Simulation summary

Q: What does r²SCAN+SOC give for Y2PdAg in Fm-3m (on the lattice of Sc2PdAg)?
A: The average DOS within approximately ±0.2 eV of the Fermi level is 0.640 states/eV per atom.

Q: What does MS-B86bl give for Ni7GaAs2 in I4/mmm?
A: The average DOS within approximately ±0.2 eV of the Fermi level is 0.428 states/eV per atom.

Task: estimate the DFT-PBEsol result for YCuGe in P-6m2.
Answer: average DOS within approximately ±0.2 eV of the Fermi level 0.538 states/eV per atom and ⟨v_F⟩ 5.168 10⁵ m/s

Task: estimate the DFT-PBEsol result for HfZrAg4 in Immm.
Answer: average DOS within approximately ±0.2 eV of the Fermi level 0.635 states/eV per atom

Task: estimate the MS0 result for Zr3NbN in Pm-3m.
Answer: average DOS within approximately ±0.2 eV of the Fermi level 0.583 states/eV per atom

Task: estimate the DFT (r2SCAN) result for RuNiPtIn in F-43m.
Answer: average DOS within approximately ±0.2 eV of the Fermi level 0.589 states/eV per atom, ⟨v_F⟩ 3.900 10⁵ m/s, spin polarization near the Fermi level -28.62 % and maximum local spin moment 1.490 Bohr magnetons

Q: What does DFT (r2SCAN) give for Ni4Pt4Cu in I4/mmm?
A: The average DOS within approximately ±0.2 eV of the Fermi level is 1.101 states/eV per atom, the spin polarization near the Fermi level is -66.15 % and the maximum local spin moment is 0.841 Bohr magnetons.

Task: estimate the r²SCAN+SOC result for MgZr2Pt4Zn in R-3m.
Answer: average DOS within approximately ±0.2 eV of the Fermi level 0.488 states/eV per atom

Task: estimate the mBEEF result for C2GeSi in R3m (-3% biaxial strain in the (0001) plane).
Answer: average DOS within approximately ±0.2 eV of the Fermi level 0.197 states/eV per atom

Task: estimate the PBEsol+SOC result for RbMoBr6 in R-3m.
Answer: average DOS within approximately ±0.2 eV of the Fermi level 0.675 states/eV per atom, maximum local spin moment 0.872 Bohr magnetons and maximum absolute local orbital moment 0.108 Bohr magnetons

Task: estimate the BEEF-vdW result for Ir2NiCu2Al5 in Cm (+3% biaxial strain in the (010) plane).
Answer: average DOS within approximately ±0.2 eV of the Fermi level 0.380 states/eV per atom

Task: estimate the LDA (VWN) result for LaIrSbO6 in P312 (-4.5% biaxial strain in the (0001) plane, other dimensions held).
Answer: average DOS within approximately ±0.2 eV of the Fermi level 0.634 states/eV per atom, spin polarization near the Fermi level -62.64 % and maximum local spin moment 0.488 Bohr magnetons

Q: What does SCAN+rVV10 give for Nb3FeCu in Fmmm?
A: The average DOS within approximately ±0.2 eV of the Fermi level is 1.096 states/eV per atom.

Q: What does WC give for CaPb2 in R-3m?
A: The average DOS within approximately ±0.2 eV of the Fermi level is 0.219 states/eV per atom and the ⟨v_F⟩ is 5.137 10⁵ m/s.

Task: estimate the TM result for Hf6Si2BC in C2/m.
Answer: average DOS within approximately ±0.2 eV of the Fermi level 0.528 states/eV per atom

Task: estimate the N12 result for MnIr3Al2 in P4/mmm (remark: not the ground state).
Answer: average DOS within approximately ±0.2 eV of the Fermi level 0.406 states/eV per atom, spin polarization near the Fermi level 81.20 %, maximum local spin moment 3.476 Bohr magnetons, magnetocrystalline anisotropy energy (positive for an easy axis) -0.595 meV atom⁻¹, K_MCA (> 0 for an easy axis) -7.070 MJ/m³ and element-resolved orbital moment for the most magnetic element 0.067 Bohr magnetons

Task: estimate the DFT-PBEsol result for MnPtNiGa in F-43m (at 4 GPa).
Answer: average DOS within approximately ±0.2 eV of the Fermi level 0.611 states/eV per atom, ⟨v_F⟩ 4.680 10⁵ m/s, spin polarization near the Fermi level -28.91 % and maximum local spin moment 3.471 Bohr magnetons

Q: What does hybrid DFT (HSE06) give for Al2B2NAs3 in Amm2 (on the lattice of Ga2B2NAs3)?
A: The average DOS within approximately ±0.2 eV of the Fermi level is 0.091 states/eV per atom.

Q: What does r²SCAN+SOC give for LaIrAg in Imma?
A: The average DOS within approximately ±0.2 eV of the Fermi level is 0.487 states/eV per atom.

Task: estimate the hybrid DFT (HSE06) result for SrIn4As2 in C2/m.
Answer: average DOS within approximately ±0.2 eV of the Fermi level 0.322 states/eV per atom

Task: estimate the OFR2 result for Ba2Pt4GeSb3 in P-4m2 (+2.4% biaxial strain in the (110) plane, other dimensions held) (remark: doubtful).
Answer: average DOS within approximately ±0.2 eV of the Fermi level 0.596 states/eV per atom

Task: estimate the DFT (LDA) result for NaHf2Cl6 in P-31m.
Answer: average DOS within approximately ±0.2 eV of the Fermi level 0.842 states/eV per atom

Task: estimate the DFT (r2SCAN) result for Ru6Al in R-3.
Answer: average DOS within approximately ±0.2 eV of the Fermi level 1.151 states/eV per atom

Task: estimate the BEEF-vdW result for TaTi2S2Se4 in Cm.
Answer: average DOS within approximately ±0.2 eV of the Fermi level 0.459 states/eV per atom

Q: What does r²SCAN+SOC give for BaIrO2 in Cmcm?
A: The average DOS within approximately ±0.2 eV of the Fermi level is 0.403 states/eV per atom.

Q: What does r²SCAN+SOC give for VMnIrRh in Pmmm (remark: doubtful)?
A: The average DOS within approximately ±0.2 eV of the Fermi level is 0.856 states/eV per atom, the maximum local spin moment is 3.084 Bohr magnetons and the maximum absolute local orbital moment is 0.028 Bohr magnetons.

Q: What does hybrid DFT (HSE06) give for NbMn2Te6 in C2/m (+0.8% biaxial strain in the (010) plane)?
A: The average DOS within approximately ±0.2 eV of the Fermi level is 0.433 states/eV per atom, the spin polarization near the Fermi level is 37.81 % and the maximum local spin moment is 3.962 Bohr magnetons.

Task: estimate the DFT (r2SCAN) result for Ir3Co2 in I4/mmm.
Answer: average DOS within approximately ±0.2 eV of the Fermi level 1.081 states/eV per atom, spin polarization near the Fermi level -15.35 % and maximum local spin moment 1.914 Bohr magnetons

Task: estimate the DFT-PBEsol result for Ta8Si in I4/mmm.
Answer: average DOS within approximately ±0.2 eV of the Fermi level 0.889 states/eV per atom

Q: What does DFT (r2SCAN) give for Ru2CoAgAl6 in Amm2 (at 20 GPa)?
A: The average DOS within approximately ±0.2 eV of the Fermi level is 0.332 states/eV per atom.

Q: What does r²SCAN+D3(BJ) give for SbPSe in P4/nmm (remark: doubtful)?
A: The average DOS within approximately ±0.2 eV of the Fermi level is 0.419 states/eV per atom.

Q: What does DFT-PBEsol give for Nb3Au2 in I4/mmm (+1.5% uniaxial strain along [001])?
A: The average DOS within approximately ±0.2 eV of the Fermi level is 0.686 states/eV per atom, the elastic strain energy is 2.232 meV atom⁻¹ and the axial stress under uniaxial loading (tensile positive) is 2.667 GPa.